With PBE0@PBE, we obtain for Ga₂AlP₂As [Cm, monoclinic] a calculated VBM–CBM gap of 2.77 eV.

With HSE06+D3(BJ), we obtain for a neutral Sb vacancy in AlSb [F-43m] (32-atom cell) (remark: doubtful) a net magnetic moment of the simulation cell (spin only) of 1 Bohr magnetons.

With RPBE, we obtain for ScInN₂ [C2/m, monoclinic] a calculated largest gap near E_F of 1.533 eV and a calculated energy of the lowest unoccupied state relative to the highest occupied state of 1.533 eV.

With PET-OMat-S+D3(BJ) (machine-learned potential), we obtain for the (11-20) surface of Cd3SSeTe [P3m1] (8.7 Å film) a surface formation energy of 0.38 J/m2.

Calculations on NaLiTaNbO₆ [R3, rhombohedral] with SCAN yield an effective mass of electrons of 1.28 m₀.

With SevenNet-0 (machine-learned potential), we obtain for the (11-20) surface of L11 PtAg [R-3m] (8.3 Å film) a surface formation energy of 1.45 J/m2.

Calculations on KCd₁₃ [Fm-3c, cubic] with GGA-PBEsol (remark: doubtful: the k-mesh, or the interpolation on it, may be too coarse) yield an electronic DOS in a window of about ±0.4 eV centered on the Fermi energy of 0.229 states/eV per atom.

Calculations on the (100) surface of GaAl₂P₂N [Imm2, orthorhombic] (9.0 Å film) with GGA-PBEsol yield a calculated min. direct gap of 0.818 eV.

Calculations on Zn₂SSe [Pmc2₁, orthorhombic] with r2SCAN meta-GGA (remark: doubtful: it includes the strain energy of another functional's geometry) yield an E_f of -0.92 eV/atom.

Calculations on the (11-20) surface of ZrSiC2 [P63mc] (8.2 Å film) with GGA-PBEsol (remark: doubtful: the cells may differ in a second way, such as a distortion that only some of them made, so their differences needn't come from the stated change) yield a surface formation energy of 1.22 J/m2.

Calculations on the (11-20) surface of PtTe [R-3m] (5.9 Å film) with GGA-PBE yield a WF of 4.56 eV.

With DFT-LDA, we obtain for the (11-20) surface of NiZnSe₂ [R-3m, rhombohedral] (7.2 Å film) an electronic DOS in a window of about ±0.2 eV centered on the Fermi energy of 0.726 states/eV per atom.

With PET-OMat-S (machine-learned potential), we obtain for Fe₅Co₂ [C2/m, monoclinic] an incompressibility of 154 GPa.

With GGA-PBE, we obtain for RuIr₃O₈ [Cmmm, orthorhombic] an electronic DOS in a window of about ±0.4 eV centered on the Fermi energy of 0.474 states/eV per atom.

With HSE06 hybrid DFT, we obtain for a silicon-on-germanium substitution (site 2 of 2) in Ge₂SbAsTe₅ [P3m1, trigonal] (1 in 8) (remark: doubtful: the step to a band edge, which was taken from another method's bands, may not hold here) a calculated largest gap near E_F of 0.323 eV and a calculated energy of the lowest unoccupied state relative to the highest occupied state of 0.323 eV.

With HSE06@PBE, we obtain for the (001) surface of scheelite HfGeO₄ (10.4 Å film) a calculated VBM–CBM gap of 5.65 eV.